Computed values

HSE06 predicts that the (101) CuBa2O3 surface (Immm) (outermost layer Ba, subsurface O, from the bulk band edges) (remark: The ionisation energy lies outside the usual range, so it may be wrong) has an electron affinity of -0.08 eV. r2SCAN+rVV10 with HSE06 band edges gives S on O's site in SbPO4 (P21/m) (site 2e at 0.39 0.25 0.55) (remark: further charges may be stable) a number of unpaired electrons in the +1 charge state of 1 and a number of unpaired electrons in the 0 charge state of 0.00. r2SCAN+rVV10 with HSE06 band edges predicts that F incorporated on the S sublattice (FS) in ordered Hg0.5Cd0.5S (Pna2_1) (site 4a at 0.08 0.62 0.63) (remark: further charges may be stable) has an ε(1+/1-) − Ev of 1.27 eV and an Ec − ε(1+/1-) of 0.05 eV. r2SCAN with HSE06 band edges predicts that Mg on Cu's site in Cu3VTe3S (R3m) (in the growth that favours it most) (remark: further charges may be stable) has a defect formation energy E^f for a mid-gap Fermi level of 1.59 eV. r2SCAN predicts that the (123) surface of Fe5Al6 (Immm) (ending in Fe2Al3 over Fe) has an E_vac − EF of 4.60 eV. r2SCAN+rVV10 gives SiSeS (P2_1/c) an exfoliation energy of 13.1 meV/Å², a per-atom exfoliation energy of 52 meV/atom, an ionization potential of the 2D sheet of 6.48 eV and an electron affinity of the monolayer of 3.21 eV. HSE06 predicts that the (211) lanthanum zirconate pyrochlore surface (outermost layer a half layer of LaZr, subsurface 2 O, from the bulk band edges) has an electron affinity of 0.79 eV. r2SCAN+rVV10 with HSE06 band edges predicts that Nb incorporated on the Hf sublattice (NbHf) in ordered Hf0.75Zr0.25S2 (R-3m) has an ε(1+/0) − Ev of 1.07 eV and an Ec − ε(1+/0) of 0.63 eV.